Calculated properties

compound, system, method, remark, γ_surf [J/m²]
Cu3Au-type VIr₃(311) surface, slab thickness = 4.6 Å, HSE12s, doubtful: it includes the strain energy of another functional's geometry, 3.46